Computed values

crystal, space group, system, experiment, theory, remark, result
NbWS3Se, P3m1, (0001) plane strained biaxially by -0.8%, -, PBE+D3(BJ), -, N(E) within ~0.2 eV of EF 0.445 states/eV per atom
Tc, Fm-3m, -, "Tc (hcp, P63/mmc): shear modulus 122 GPa (polycrystal, 298 K), Young's modulus 322 GPa (polycrystal, 298 K)", DFT-PBE, -, N(E) within ~0.2 eV of EF 1.127 states/eV per atom; mean carrier speed at the Fermi energy 6.686 10⁵ m/s; arithmetic mean of the Voigt and Reuss shear moduli 139.9 GPa; E_VRH 363.2 GPa; elastic modulus C11 435.2 GPa; elastic modulus C12 232.1 GPa
CuO (cupric oxide), P4/nmm, -, -, LDA+U, -, N(E) within ~0.2 eV of EF 0.456 states/eV per atom; mean carrier speed at the Fermi energy 5.186 10⁵ m/s
RuNiCo2, P4/mmm, -, -, WC, -, N(E) within ~0.2 eV of EF 1.379 states/eV per atom; mean carrier speed at the Fermi energy 2.764 10⁵ m/s; electron spin polarization in an energy window around EF 5.87 %; largest atomic spin magnetic moment 1.241 μ_B
Mo2CoS4, C2/m, (001) plane strained biaxially by +1.5%, -, DFT-PBEsol, -, N(E) within ~0.2 eV of EF 0.545 states/eV per atom; elastic strain energy 4.776 meV/atom; ⟨σ∥⟩ (tension positive) 3.501 GPa
Mn3Ag2Cu5, P4/mmm, (001) plane strained biaxially by -0.8%, -, DFT (LDA), -, N(E) within ~0.2 eV of EF 0.682 states/eV per atom; electron spin polarization in an energy window around EF -57.67 %; largest atomic spin magnetic moment 3.173 μ_B
NiSe, P4/nmm, on the lattice of CuSe, -, rev-vdW-DF2, -, N(E) within ~0.2 eV of EF 1.439 states/eV per atom; mean carrier speed at the Fermi energy 2.711 10⁵ m/s
PdPtNi2O4, C2/m, (100) plane strained biaxially by -1.2%, -, DFT (LDA), -, N(E) within ~0.2 eV of EF 0.666 states/eV per atom; elastic strain energy 3.630 meV/atom; ⟨σ∥⟩ (tension positive) -4.552 GPa
SnGeSe4, P2/m, -, -, DFT (LDA), doubtful, N(E) within ~0.2 eV of EF 0.159 states/eV per atom
WMoReS6, -, "ultrathin sheet, uniaxial ΔL/L0 = +2.4% along the in-plane direction orthogonal to a shortest lattice vector", -, DFT-PBEsol, -, N(E) within ~0.2 eV of EF 0.454 states/eV per atom; elastic strain energy 4.630 meV/atom; uniaxial stress as force per unit width (positive for tension) 2.281 N/m
Ge (germanium), Ia-3, external pressure of 8 GPa, -, PBE+D3(BJ), -, N(E) within ~0.2 eV of EF 0.191 states/eV per atom; ΔH relative to the diamond-cubic phase 12.76 meV/atom
SrPI, I4mm, -, -, revPBE+D3(BJ), -, N(E) within ~0.2 eV of EF 0.175 states/eV per atom; mean carrier speed at the Fermi energy 2.439 10⁵ m/s